DFT results

transition-state theory on rev-vdW-DF2//r²SCAN+rVV10 run on clean TiN(100), reaction Ru(tmm)(CO)3 → Ru(tmm)(CO)2* + CO* (Ru(tmm)(CO)3 = tricarbonyl(trimethylenemethane)ruthenium) at a full inhibitor layer of pentanenitrile (bound by BuCN → C5H8N* + ½ H2; 2.8 per nm²), 1.78 nm² cell, gas at 10 Pa (remark: not checked against measurements; from a constrained structure, not a true saddle; its electronic state is in doubt; the product can fall back, so it assumes a further step that takes 1 s; with estimated vibrations) finished: log10 of the net turnover frequency in s⁻¹ at 150 °C, neglecting competing reactions = -13.4, log10 of the net turnover frequency in s⁻¹ at 250 °C, neglecting competing reactions = -13.4, log10 of the net turnover frequency in s⁻¹ at 350 °C, neglecting competing reactions = -13.4
optB88-vdW//r²SCAN+rVV10 run on Si(110) surface with each topmost Si atom capped by one hydrogen atom, reaction Si-H* + MoCl5 → Si-Cl* + MoHCl4, 1.25 nm² cell (remark: not checked against measurements) finished: ΔE_rxn (separated reactants → adsorbed products) = -0.70 eV, ΔE, separated reactants → separated products = -0.12 eV, gaseous product desorption energy = 0.58 eV
transition-state theory on ωB97M-V//r²SCAN+rVV10 run on dried a-SiO2 substrate with strained Si exposed at the surface and free OH at 1.4 groups/nm², reaction O-H* + Ru(tmm)(CO)3 → O-Ru(CO)3(tmm·H)* (Ru(tmm)(CO)3 = tricarbonyl(trimethylenemethane)ruthenium) at a full inhibitor layer of butanethiol (bound by BuSH → C4H9S* + H*; 0.7 per nm²), 1.45 nm² cell, gas at 10 Pa (remark: not checked against measurements; from a constrained structure, not a true saddle; one patch of a glass that a learned potential made; the product can fall back, so it assumes a further step that takes 1 s; the slab has a lower form; the true top may be higher; with estimated vibrations) finished: log10 of the net turnover frequency in s⁻¹ at 150 °C, neglecting competing reactions = -9.0, log10 of the net turnover frequency in s⁻¹ at 250 °C, neglecting competing reactions = -7.5, log10 of the net turnover frequency in s⁻¹ at 350 °C, neglecting competing reactions = -6.9
transition-state theory on optB88-vdW//r²SCAN+rVV10 run on Ru(10-10) (clean surface), tetrakis(dimethylamido)hafnium adsorbed on a full inhibitor layer of (dimethylamino)trimethylsilane (bound by SiMe3(NMe2) → SiC5H14N* + ½ H2; 2.2 per nm²), less one molecule per cell,, 0.92 nm² cell, gas at 10 Pa (remark: not checked against measurements; crowded by its periodic images; its electronic state is in doubt; r2SCAN+rVV10's magnetism here may be an artefact; with estimated vibrations) finished: log10 of the equilibrium fractional coverage by the intact molecule at 250 °C, ignoring reactions = -2.2
transition-state theory on optB88-vdW//r²SCAN+rVV10 run on amorphous HfO2 surface with an OH density of 6.7 nm⁻², HfCl4 adsorbed on a full inhibitor layer of phenylphosphonic acid (bound by PhPO3H2 + OH* → PC6H5O3* + H* + H2O; 3.3 per nm²), 1.19 nm² cell (remark: not checked against measurements; it binds more strongly between the inhibitors; one patch of a glass that a learned potential made; rates may be too high at low temperature; with estimated vibrations) finished: Arrhenius Ea for molecular desorption at 250 °C = 1.17 eV, decadic logarithm of the molecular desorption rate constant in s⁻¹ at 150 °C = 4.8, decadic logarithm of the molecular desorption rate constant in s⁻¹ at 250 °C = 7.5, decadic logarithm of the molecular desorption rate constant in s⁻¹ at 350 °C = 9.3
transition-state theory on r²SCAN+rVV10 run on bare W(110), reaction Ta(NtBu)(NMe2)3 → C10H26N4Ta* + H* (by C-H scission; Ta(NtBu)(NMe2)3 = (tert-butylimido)tris(dimethylamido)tantalum) at a full inhibitor layer of butanethiol (bound by BuSH → C4H9S* + ½ H2; 6.1 per nm²), less one molecule per cell,, 1.48 nm² cell, gas at 10 Pa (remark: not checked against measurements; from a constrained structure, not a true saddle; the reference layer relaxed to a lower form; with estimated vibrations) finished: Arrhenius activation energy Ea with the adsorbed state as initial state, T = 250 °C = 2.85 eV, log10 of the forward prefactor in s⁻¹ at 250 °C, with the adsorbed state as the initial state = 9.1, log k (base 10, k in s⁻¹) for the surface reaction from the adsorbed state at 250 °C = -18.3, log10 of the reactive sticking probability at 250 °C = -32.1
transition-state theory on rev-vdW-DF2//r²SCAN+rVV10 run on clean C54-TiSi2(001) surface, H2O adsorbed on a full inhibitor layer of trimethoxy(propyl)silane (bound by Si(nPr)(OMe)3 → SiC5H13O2* + CH3O*; 1.3 per nm²), 1.57 nm² cell, gas at 10 Pa (remark: r2SCAN+rVV10 missed its lab check on layers' densities and losses; the slab has a lower form) finished: log10 of the equilibrium fractional coverage by the intact molecule at 250 °C, ignoring reactions = -4.2
transition-state theory on HSE06-D3(BJ)//r²SCAN+rVV10 run on NH2/NH-terminated amorphous Si3N4 (4.3 NH2/nm², 4.3 NH/nm²), reaction Mo(CO)6 → MoC6O6(NH2)* (in which the surface's Si-N bond parts, with what it took from the surface in brackets) at a full inhibitor layer of octylphosphonic acid (bound by OctPO3H2 + NH2* → PC8H18O3* + NH3; 4.3 per nm²), less one molecule per cell,, 1.16 nm² cell, gas at 10 Pa (remark: not checked against measurements; from a constrained structure, not a true saddle; its edge-sharing tetrahedra may be unusually reactive; one patch of a glass that a learned potential made; the final products' energy is unknown; the reference layer relaxed to a lower form; the slab has a lower form; with estimated vibrations) finished: log10 of the net turnover frequency in s⁻¹ at 150 °C, neglecting competing reactions = -48.8, log10 of the net turnover frequency in s⁻¹ at 250 °C, neglecting competing reactions = -39.5, log10 of the net turnover frequency in s⁻¹ at 350 °C, neglecting competing reactions = -33.2
transition-state theory on rev-vdW-DF2//r²SCAN+rVV10 run on bare Mo(110), reaction [C6H12BO2]* + MoCl5 → Cl* + [C6H12BO2]MoCl4* at a full inhibitor layer of pinacolborane (bound by HBpin → BC6H12O2* + ½ H2; 2.6 per nm²), 1.54 nm² cell, gas at 10 Pa (remark: not checked against measurements; each molecule is taken to wait as the bound ion; from a constrained structure, not a true saddle; its electronic state is in doubt; the adsorbed precursor is ionized, so this holds only at about one per cell; the top is only an upper limit; the top may be a constrained point on the way into the layer; with estimated vibrations) finished: log10 of the net turnover frequency in s⁻¹ at 250 °C, neglecting competing reactions = -1.4, log10 of the net turnover frequency in s⁻¹ at 400 °C, neglecting competing reactions = 1.3, log10 of the net turnover frequency in s⁻¹ at 550 °C, neglecting competing reactions = 0.8
optB88-vdW//r²SCAN+rVV10 run on Cu(111) (clean surface), reaction CoCp(CO)2 → Co(C5H5)(CO)* + CO* (CoCp(CO)2 = dicarbonyl(cyclopentadienyl)cobalt) at a full inhibitor layer of aniline (bound by aniline → C6H6N* + ½ H2; 5.4 per nm²), 1.48 nm² cell (remark: not checked against measurements; a surface atom is drawn up, over an unknown barrier; from a constrained structure, not a true saddle) finished: saddle-point energy relative to the isolated reactants = 2.57 eV, activation barrier relative to the adsorbed state = 3.10 eV, shift of the transition-state energy by the inhibitor, inhibited less uninhibited surface, each at its best site = 3.21 eV
transition-state theory on rev-vdW-DF2//r²SCAN+rVV10 run on OH-terminated a-MoO3 (4.1 OH/nm²) as a model for molybdenum native oxide, MoO2Cl2 adsorbed on a full inhibitor layer of pyridine (bound by pyridine → C5H4N* + H*; 2.0 per nm²), less one molecule per cell,, 1.46 nm² cell (remark: not checked against measurements; a better pose may have been missed; its electronic state is in doubt; one patch of a glass that a learned potential made; with estimated vibrations) finished: Arrhenius Ea for molecular desorption at 400 °C = 0.97 eV, decadic logarithm of the molecular desorption rate constant in s⁻¹ at 250 °C = 8.8, decadic logarithm of the molecular desorption rate constant in s⁻¹ at 400 °C = 10.9, decadic logarithm of the molecular desorption rate constant in s⁻¹ at 550 °C = 12.2